First-principles data

## (001)-oriented polar orthorhombic HfO2 (space group Pca2_1) between short-circuited (110)-oriented niobium electrodes, 8 cation planes thick, bcc Nb strained to fit the film, abrupt single-domain model, polarization counted from cubic fluorite
r2SCAN+rVV10 results
remark: the same calculation in HSE06 missed its lab check
electron Schottky barrier height with polarization pointing away from the interface: 1.55 eV
φ_Bn at the interface where P points from the film into the electrode: 1.78 eV
φ_Bp at the interface where P points from the electrode into the film: 3.45 eV
hole barrier Φ_h at the interface with positive bound polarization charge: 3.21 eV

## tetragonal P4mm BaTiO3(001) slab between two TiC(001) contacts held at the same potential, 16 cation planes thick, ending in TiO2 below and BaO above, rock-salt TiC strained to fit the film, abrupt single-domain model, polarized away from the top interface
LDA on r2SCAN+rVV10 geometries results
remark: the same calculation in HSE06 missed its lab check; the electrode is strained by up to 8.2%; sensitive to the k-mesh; carriers spilled into the film in r2SCAN+rVV10, so barriers and fields reflect a pinned band edge, not the interface
electron Schottky barrier height with polarization pointing away from the interface: -0.18 eV
φ_Bn at the interface where P points from the film into the electrode: -0.16 eV
φ_Bp at the interface where P points from the electrode into the film: 1.96 eV
hole barrier Φ_h at the interface with positive bound polarization charge: 1.94 eV